La2Ni2Al [Immm] by DFT (r2SCAN) -> per-atom electron population of the occupied La(5d) states 2.4, barycentre of the filled part of the La 5d band referenced to the Fermi energy -2.05 eV, per-atom electron population of the occupied La(4f) states 0.2, barycentre of the filled part of the La 4f band referenced to the Fermi energy -1.45 eV, per-atom electron population of the occupied Ni(3d) states 8.9, barycentre of the filled part of the Ni 3d band referenced to the Fermi energy -1.82 eV
ScPd8Sn2 [Immm] by DFT (r2SCAN) -> per-atom electron population of the occupied Sn(5p) states 2.6, barycentre of the filled part of the Sn 5p band referenced to the Fermi energy -3.81 eV
C12H16Cl2CuN8 [C2/c] by r²SCAN+rVV10 -> per-atom electron population of the occupied Cu(3d) states 9.3, barycentre of the filled part of the Cu 3d band referenced to the valence band edge Ev -2.13 eV, per-atom electron population of the occupied C(2p) states 2.9, barycentre of the filled part of the C 2p band referenced to the valence band edge Ev -4.66 eV, per-atom electron population of the occupied N(2p) states 3.4, barycentre of the filled part of the N 2p band referenced to the valence band edge Ev -5.48 eV
HfZr2Ni3PdAs4 [Pm] by DFT (r2SCAN) -> per-atom electron population of the occupied Pd(4d) states 9.1, barycentre of the filled part of the Pd 4d band referenced to the Fermi energy -4.02 eV, per-atom electron population of the occupied As(4s) states 1.5, barycentre of the filled part of the As 4s band referenced to the Fermi energy -12.24 eV, per-atom electron population of the occupied As(4p) states 3.8, barycentre of the filled part of the As 4p band referenced to the Fermi energy -4.40 eV
TaPd2Te3 [P21/m] by r²SCAN+rVV10 -> per-atom electron population of the occupied Te(5p) states 4.2, barycentre of the filled part of the Te 5p band referenced to the Fermi energy -3.21 eV
MnPo2O6 [P21/c] by r²SCAN+U -> per-atom electron population of the occupied Mn(3d) states 4.8, barycentre of the filled part of the Mn 3d band referenced to the valence band edge Ev -3.75 eV, per-atom electron population of the occupied Po(6p) states 1.7, barycentre of the filled part of the Po 6p band referenced to the valence band edge Ev -4.09 eV, per-atom electron population of the occupied O(2p) states 4.9, barycentre of the filled part of the O 2p band referenced to the valence band edge Ev -2.48 eV
Fr2CdS2 [Ibam] by r²SCAN+rVV10 -> per-atom electron population of the occupied Cd(4d) states 10, barycentre of the filled part of the Cd 4d band referenced to the valence band edge Ev -7.35 eV, per-atom electron population of the occupied S(3p) states 5.3, barycentre of the filled part of the S 3p band referenced to the valence band edge Ev -0.97 eV
Sr3PtAu [P21/c] by DFT (r2SCAN) -> per-atom electron population of the occupied Pt(5d) states 9.5, barycentre of the filled part of the Pt 5d band referenced to the Fermi energy -2.78 eV, per-atom electron population of the occupied Au(5d) states 9.9, barycentre of the filled part of the Au 5d band referenced to the Fermi energy -4.74 eV
C10H22N2O [C2/c] by r²SCAN+rVV10 -> per-atom electron population of the occupied N(2p) states 3.9, barycentre of the filled part of the N 2p band referenced to the valence band edge Ev -4.02 eV
KNaHgTe2 [I-4m2] by r²SCAN+rVV10 -> per-atom electron population of the occupied Te(5p) states 5.0, barycentre of the filled part of the Te 5p band referenced to the valence band edge Ev -1.62 eV
NiPd3Au2 [Cmmm] by DFT (r2SCAN) -> per-atom electron population of the occupied Ni(3d) states 8.7, barycentre of the filled part of the Ni 3d band referenced to the Fermi energy -2.03 eV, per-atom electron population of the occupied Pd(4d) states 9.4, barycentre of the filled part of the Pd 4d band referenced to the Fermi energy -2.46 eV, per-atom electron population of the occupied Au(5d) states 9.7, barycentre of the filled part of the Au 5d band referenced to the Fermi energy -4.20 eV
La2Ni4AgGe3 [P-4m2] by DFT (r2SCAN) -> per-atom electron population of the occupied Ag(4d) states 9.7, barycentre of the filled part of the Ag 4d band referenced to the Fermi energy -5.32 eV, per-atom electron population of the occupied Ge(4s) states 1.4, barycentre of the filled part of the Ge 4s band referenced to the Fermi energy -8.90 eV, per-atom electron population of the occupied Ge(4p) states 3.1, barycentre of the filled part of the Ge 4p band referenced to the Fermi energy -3.05 eV
C20H12Cl4N2O2 [P-1] by r²SCAN+rVV10 -> per-atom electron population of the occupied C(2p) states 2.7, barycentre of the filled part of the C 2p band referenced to the valence band edge Ev -4.72 eV, per-atom electron population of the occupied H(1s) states 0.6, barycentre of the filled part of the H 1s band referenced to the valence band edge Ev -5.75 eV, per-atom electron population of the occupied O(2p) states 4.7, barycentre of the filled part of the O 2p band referenced to the valence band edge Ev -5.00 eV
Rb7GdFe6O2(PO4)8 [P-1] by r²SCAN+U -> per-atom electron population of the occupied Rb(4p) states 6.0, barycentre of the filled part of the Rb 4p band referenced to the valence band edge Ev -9.30 eV, per-atom electron population of the occupied Gd(5d) states 1.1, barycentre of the filled part of the Gd 5d band referenced to the valence band edge Ev -3.80 eV, per-atom electron population of the occupied Gd(4f) states 7.1, barycentre of the filled part of the Gd 4f band referenced to the valence band edge Ev -2.57 eV
La4SBr5 [C2/m] by r²SCAN+rVV10 -> per-atom electron population of the occupied La(5d) states 2.1, barycentre of the filled part of the La 5d band referenced to the Fermi energy -3.15 eV, per-atom electron population of the occupied La(4f) states 0.2, barycentre of the filled part of the La 4f band referenced to the Fermi energy -2.75 eV, per-atom electron population of the occupied S(3p) states 4.2, barycentre of the filled part of the S 3p band referenced to the Fermi energy -4.98 eV
CaMnCoC2 [I-4m2] by DFT (r2SCAN) -> per-atom electron population of the occupied Mn(3d) states 5.8, barycentre of the filled part of the Mn 3d band referenced to the Fermi energy -3.08 eV, per-atom electron population of the occupied Co(3d) states 7.8, barycentre of the filled part of the Co 3d band referenced to the Fermi energy -2.64 eV, per-atom electron population of the occupied C(2p) states 3.5, barycentre of the filled part of the C 2p band referenced to the Fermi energy -4.46 eV
Rb2TlPuSe4 [P2/m] by r²SCAN+rVV10 -> per-atom electron population of the occupied Rb(4p) states 6.0, barycentre of the filled part of the Rb 4p band referenced to the Fermi energy -11.35 eV, per-atom electron population of the occupied Tl(6s) states 1.4, barycentre of the filled part of the Tl 6s band referenced to the Fermi energy -5.58 eV, per-atom electron population of the occupied Tl(6p) states 1.3, per-atom electron population of the occupied Pu(6d) states 2.2
Ca2Pd4AuAs3 [P-4m2] by DFT (r2SCAN) -> per-atom electron population of the occupied As(4p) states 3.9, barycentre of the filled part of the As 4p band referenced to the Fermi energy -3.77 eV
CmBN2 [R-3c] by DFT (r2SCAN) -> Cm 6d orbital occupancy per atom 1.4, occupied Cm 6d band center relative to the VBM -2.69 eV, Cm 5f orbital occupancy per atom 7.1, occupied Cm 5f band center relative to the VBM -1.63 eV, per-atom electron population of the occupied B(2p) states 1.3, barycentre of the filled part of the B 2p band referenced to the valence band edge Ev -4.27 eV
K5NaP2 [P63/mmc] by r²SCAN+rVV10 -> per-atom electron population of the occupied K(3p) states 6.0, barycentre of the filled part of the K 3p band referenced to the valence band edge Ev -14.60 eV, per-atom electron population of the occupied P(3p) states 4.7, barycentre of the filled part of the P 3p band referenced to the valence band edge Ev -0.36 eV
TlHS4 [P-1] by r²SCAN+rVV10 -> per-atom electron population of the occupied Tl(6s) states 2.0, barycentre of the filled part of the Tl 6s band referenced to the valence band edge Ev -4.10 eV, per-atom electron population of the occupied Tl(6p) states 0.9, per-atom electron population of the occupied H(1s) states 0.6, barycentre of the filled part of the H 1s band referenced to the valence band edge Ev -6.07 eV, per-atom electron population of the occupied S(3p) states 4.2
RbBe2AlF8 [R-3m] by DFT (r2SCAN) -> per-atom electron population of the occupied Rb(4p) states 6.0, barycentre of the filled part of the Rb 4p band referenced to the valence band edge Ev -6.61 eV, per-atom electron population of the occupied Al(3p) states 0.5, barycentre of the filled part of the Al 3p band referenced to the valence band edge Ev -4.38 eV, per-atom electron population of the occupied F(2p) states 5.7, barycentre of the filled part of the F 2p band referenced to the valence band edge Ev -2.17 eV
SnGe2TeSe2 [Cmc21] by r²SCAN+rVV10 -> per-atom electron population of the occupied Te(5s) states 1.7, barycentre of the filled part of the Te 5s band referenced to the valence band edge Ev -11.80 eV, per-atom electron population of the occupied Te(5p) states 4.2, barycentre of the filled part of the Te 5p band referenced to the valence band edge Ev -3.45 eV, per-atom electron population of the occupied Se(4p) states 4.4, barycentre of the filled part of the Se 4p band referenced to the valence band edge Ev -3.60 eV
La3Ga3Al2SnO14 [P321] by DFT (r2SCAN) -> per-atom electron population of the occupied La(5d) states 1.1, barycentre of the filled part of the La 5d band referenced to the valence band edge Ev -2.07 eV, per-atom electron population of the occupied La(4f) states 0.2, barycentre of the filled part of the La 4f band referenced to the valence band edge Ev -1.32 eV, per-atom electron population of the occupied Ga(4s) states 0.5, barycentre of the filled part of the Ga 4s band referenced to the valence band edge Ev -5.14 eV